DFT results

With LDA, we obtain for Cl8CrLi5 in Cmmm a largest local magnetic moment (spin contribution) of 2.895 μ_B. With r2SCAN, we obtain for a LaPdRhSi2(100) slab in I-4m2 (4.1-Å-thick slab) a density of states N(E) averaged over approximately EF ± 0.2 eV of 0.852 states/eV per atom. Calculations on a sheet of SnTe in Pnma (1 layer) with LDA yield an EA of 3.7 eV. Measurements on SnTe (cubic, Fm-3m) find an electron affinity of 4.5 eV (298 K). With r2SCAN, we obtain for Ba2Nb4O15Sr3 in P3m1 (remark: doubtful: the cell and its end members may not have kept one structure) a Ba5Nb4O15–Sr5Nb4O15 mixing energy (P-3m1 endmembers as reference) of 4.336 meV atom⁻¹. With SevenNet-0 (machine-learned potential), we obtain for an ordered Ta0.6Nb0.4C(010) slab in Immm (6.7-Å-thick slab) a γ_surf of 1.7 J m⁻². Calculations on a V_As (q = 0) center (site 1 of 2) in Al3AsP2 in Pm (48-atom host supercell, chemical potentials taken from the elemental phases) with HSE06 (remark: doubtful: it includes the strain energy of another functional's geometry) yield a ΔEf of 4.4 eV. Calculations on a Br_S center in ordered CuGa0.5Al0.5S2 in I-42m (1 out of 16) with r2SCAN yield a lattice parameter along the a axis of 5.330 Å, a cell parameter along the c axis of 10.70 Å, an avg. dopant–NN distance (4 neighbors) of 2.689 Å and a change in cell volume per atom of 3.081 %. With r2SCAN, we obtain for a Hf_Ca center in grossite (calcium dialuminate) (1 out of 4) (remark: doubtful: the moment doesn't fit the electron count, so bands are partly filled on this k-mesh) a cell spin magnetic moment of 0.896 μ_B and a largest local magnetic moment (spin contribution) of 0.383 μ_B. With LDA, we obtain for a V_Sn (q = 0) center (site 1 of 2) in HfO8Sn3 in Immm (24-atom supercell) a cell spin magnetic moment of 3.986 μ_B and a largest local magnetic moment (spin contribution) of 0.650 μ_B. With MS0, we obtain for a Sn_Al center in ordered In0.25Ga0.25Al0.5P in I-42m (1 out of 16) (remark: doubtful: it includes the strain energy of another functional's geometry) a substitution energy of 2.8 eV. With HSE06, we obtain for an ordered LiNbSe1.5S0.5(11-20) slab in P3m1 (8.6-Å-thick slab) a VBM depth below vacuum of 4.7 eV. With HSEsol, we obtain for a Cs2FeH6Na(11-20) slab in P-3m1 (12.3-Å-thick slab) a largest local magnetic moment (spin contribution) of 0.967 μ_B. Calculations on O substituting for P in In5P2AsSb2 in Cm (1 in 6) with HSE06 yield a substitution energy of -0.2 eV. With r2SCAN, we obtain for Ag2CuSe4Sn in I-42m an atomic volume of 25 A^3/atom. Calculations on SrScCuTe3 in Cmcm with PBEsol yield a heat of formation of -1.1 eV atom⁻¹. With PBEsol, we obtain for a NbRuTaW(110) slab in F-43m (6.7-Å-thick slab) a computed band-gap energy of 0.0 eV. Calculations on AsS2Y3 in P-3m1 with HSE06 yield a density of states N(E) averaged over approximately EF ± 0.2 eV of 0.302 states/eV per atom. With WC, we obtain for a (110) thin film of AuCa3Pd2 (~7 Å thick, outermost Au replaced by Hg) a work function of 3.1 eV. Calculations on a LaPd2Zr(110) slab in P4/mmm (9.5-Å-thick slab) with AM05 (remark: doubtful: it includes the strain energy of another functional's geometry) yield a γ_surf of 1.2 J m⁻². Calculations on a nanosheet of 4H-cadmium bromide (number of layers: 1) with r2SCAN+D4 (remark: doubtful) yield a hole effective mass (harmonic mean over directions) of 0.986 m_e. With PBEsol, we obtain for an ordered Ga0.25Al0.75P0.5Sb0.5(010) slab in Cm (6.2-Å-thick slab) a γ_surf of 0.7 J m⁻². With BEEF-vdW, we obtain for an I_Te center in Hf3Te2 in I4/mmm (1 out of 10) a density of states N(E) averaged over approximately EF ± 0.4 eV of 0.618 states/eV per atom. Calculations on an InMnPd2(110) slab in Fm-3m (8.9-Å-thick slab) with PBEsol+DMFT yield a computed band-gap energy of 0.0 eV. Calculations on Si substituting for O in RuO2 in P42/mnm (1 in 16) with MS2 (remark: doubtful: it includes the strain energy of another functional's geometry) yield a substitution energy of 6.0 eV.